DFT results

Calculations on Bi₃HfSr (Pbcm) with r²SCAN+rVV10 yield a Hf–Bi nearest-neighbor distance of 2.96 Å, a nearest-neighbour Bi–Bi distance of 3.29 Å and a Sr–Bi nearest-neighbor distance of 3.51 Å.